crystal; space group; method; D(E) averaged from about 0.2 eV below to about 0.2 eV above E_F [states/eV per atom]
LiHg₂Al₂; P4/nmm, no. 129; PBEsol; 0.416